Calculated properties

At the DFT (LDA) level, 2D HfOI2 (monolayer, NbOI2 prototype) (after relaxation of an initially polar structure) (remark: not checked against measurements; it has no polar well) shows a cell length along the metal-oxygen chain axis of 3.935 Å, a repeat distance along the halogen-bridged axis of 8.002 Å, a thickness between the outermost atomic planes of 4.12 Å and a metal pairing distortion, long minus short metal–metal distance across the halide bridges of 0.003 Å.